Simulation summary

the clean Ti-terminated TiN(111) surface with an adsorbed Co_6 cluster (lowest flat-lying form) was studied in GGA-PBEsol (remark: the slab's magnetism may be an artefact), where its smallest Co-Co separation within the cluster equals 2.38 angstrom, its shortest bond length to surface Ti equals 2.32 angstrom, its net Bader charge of the cluster equals -3.56 e, its μ_spin(cluster), Hirshfeld equals 5.5 Bohr magnetons and its cluster–support adhesion energy, E_adh (gas-phase cluster fixed in the adsorbed geometry as reference, positive for binding) equals 17.59 eV. Co_4 on single-layer MoSe₂ (lowest flat-lying form) was studied in r2SCAN+rVV10, where its smallest Co-Co separation within the cluster equals 2.26 angstrom, its shortest bond length to surface Se equals 2.31 angstrom, its net Bader charge of the cluster equals 0.64 e, its μ_spin(cluster), Hirshfeld equals 8.1 Bohr magnetons and its cluster–support adhesion energy, E_adh (gas-phase cluster fixed in the adsorbed geometry as reference, positive for binding) equals 2.69 eV.